crystal & system & method & remark & result \\
\hline
zinc-blende ZnS(110) with mixed molecular and dissociated H2S, one per top Zn, one third as SH and H & Ti atom (in Cl3Ti; bonded to 3 Cl, and to S of the surface) of the adsorbed product of the step S-H* + TiCl4 → S-TiCl3* + HCl, adsorbed at a surface density of 0.82 × 10¹⁴ per cm² & r²SCAN+rVV10 & the surface is metastable, as it has a lower form; the product may have lower forms & length of the shortest titanium–chlorine bond 2.18 Å; max. Ti-Cl bond distance 2.22 Å; bond length between adsorbate Ti and surface S 2.20 Å; height relative to the topmost heavy atom of the surface before adsorption 1.7 Å \\
zinc-blende BP & N_i, q = -1, without phonon-carrier scattering & r²SCAN + T-matrix and Boltzmann transport & this method missed its lab check on dopants that give free carriers; may not be converged in the phonon mesh; rough, as an atom is too loosely held to be harmonic & lattice contribution to the thermal conductivity at 300 K with 1 × 10¹⁷ defects per cm³ 471 W/mK; phonon thermal conductivity at 300 K and a defect density of 1 × 10¹⁸ cm⁻³ 462 W/mK; κ_lat(300 K) at a defect concentration of 1×10¹⁹ cm⁻³ 412 W/mK; lattice thermal conductivity κ_L (300 K, 1e20 defects/cm³) 253 W/mK; phonon heat conductivity for 1 × 10²¹ defects per cubic centimeter at 300 K 96.8 W/mK \\
the gas-phase abstraction MoO2F2 + SiCl3 → MoO2F + SiCl3F & - & transition-state theory with Eckart tunneling on CCSD(T)//ωB97X-D3(BJ) & not checked against measurements; overstated, as the saddle lies below the reactants; its basis overbinds saddles with such heavy atoms, so the barrier is probably too low & log10 of the high-pressure-limit rate constant (cm³ molecule⁻¹ s⁻¹) at 100 °C -16.1; log10 of the high-pressure-limit rate constant (cm³ molecule⁻¹ s⁻¹) at 200 °C -16.0; log10 of the high-pressure-limit rate constant (cm³ molecule⁻¹ s⁻¹) at 300 °C -15.8; log10 of the high-pressure-limit rate constant (cm³ molecule⁻¹ s⁻¹) at 400 °C -15.7 \\
oxygen-vacancy–sulfur complex near the interface of an amorphous SiO2 film on amorphous InGaZnO4 & in the amorphous InGaZnO4, 3.3 Å away from interface 1 & r2SCAN & one site in one model; a metastable level in HSE06; the glass itself may hold the carrier; the same calculation in HSE06 missed its lab check & thermodynamic charge-state transition energy (+1/0) measured from the valence band top of amorphous InGaZnO4 0.47 eV \\
COOH adsorbed on Mo(321) precovered with 1.2 C6H6 per nm² & 1.67 nm² cell & r²SCAN+rVV10//rev-vdW-DF2 & the same calculation in rev-vdW-DF2 missed its lab check on clean surfaces; the clean surface's cell may differ in width & coverage-induced change in adsorption energy from the clean surface (positive if weaker) -0.01 eV \\
monoclinic HfO2(010) between Mo(110) electrodes with 5.6 more O per nm² & O atom (bonded to 1 Mo at 2.01 Å and 2 Hf at 2.03 to 2.05 Å; 2.9 Å from the defect's centre; 1.9 Å into the monoclinic HfO2(010) from the electrode's outer plane) at N on O's site (1.7 Å into the monoclinic HfO2(010) from the electrode's outer plane) in a stack & LAK ΔSCF on r²SCAN geometries & atoms' shifts narrowly missed their lab check; one small model of the interface; the shift's zero is unsure by a few tenths of an eV & ΔBE(O 1s) vs. the defect-free m-HfO2(010) mean at 3–5.5 Å from the metal -1.18 eV \\
a single W adatom at a close-packed step of Ir(100) & - & transition-state theory on PBEsol with r²SCAN+rVV10's prefactor & the same calculation in r2SCAN+rVV10 missed its lab check on barriers; the adatom is metastable, as it's lower once it enters or rearranges the surface; the prefactor is assumed, and may be tenfold off & rate constant k(25 °C) per path for descent of the step by the exchange mechanism 5.9e-09 s⁻¹; rate constant k(100 °C) per path for descent of the step by the exchange mechanism 8.2e-05 s⁻¹; rate constant k(250 °C) per path for descent of the step by the exchange mechanism 4.3 s⁻¹; rate constant k(400 °C) per path for descent of the step by the exchange mechanism 1800 s⁻¹ \\
OH-covered bixbyite Y2O3(111), bridging OH site density 3.1 per nm² & reaction O-H* + YCp3 → O-Y(C5H5)2* + CpH (first ligand exchange), surface supercell of 1.94 nm² & rev-vdW-DF2//r²SCAN+rVV10 & not checked against measurements & E_ads before reaction (negative = bound) -1.26 eV; energy of the separated products relative to the separated reactants -0.64 eV; energy of reaction from isolated reactants to isolated products, at the best site identified -0.75 eV; product-complex energy relative to the separated reactants (products adsorbed, not yet desorbed) -1.01 eV; desorption energy of the gaseous product 0.38 eV \\
amorphous In-Zn oxide (In:Zn = 5:1) & 12 O atoms (those within 4 Å of the defect) at an O vacancy holding one H (charge +1; as H on metal; the missing O was bonded to 3 In; nearest metals In at 2.0 Å, In at 2.0 Å, In at 2.2 Å, Zn at 3.3 Å and In at 3.6 Å) & r2SCAN & not checked against measurements; a learned potential made the glass; without the cell's charged background, about 0.2 eV higher per unit of positive charge & average initial-state O 1s core-level binding energy shift relative to the same atoms in the defect-free structure 0.20 eV \\
a-HfO2/a-SiO2 interface with a nearby oxygen vacancy & in the amorphous HfO2, 2.0 Å away from interface 1 & TASK & one site in one model; the defect moves or rebonds away from this site; a lower structure may be missing; the same calculation in HSE06 missed its lab check & thermodynamic charge-state transition energy (+2/0) measured from the valence band top of amorphous HfO2 3.58 eV \\
HfO2 (polar orthorhombic Pca2₁) doped with Er on 6.25% of the cation sublattice and charge-balanced by vacancies on 1.56% of O sites & (111)-oriented film at 0% biaxial strain, single Hf30Er2O63 special quasirandom structure, lowest unconstrained polarization-switching path found for 32 formula units & r²SCAN+rVV10 & not checked against measurements & polarization reversal barrier 51.9 meV per formula unit \\
BN & B recoil, hexagonal BN structure, atom with 3 N neighbours, 192 atoms at 0 K, lattice from r2SCAN+rVV10, recoil direction [-0.54 -0.46 1 0.4] (43° from a bond), passing 0.8 Å from the B atom 5.0 Å along the path, one run with a 32.6 eV recoil & r2SCAN & not checked against measurements; run without spin, though a magnetic state lies lower & stored energy of the relaxed damage 14.42 eV \\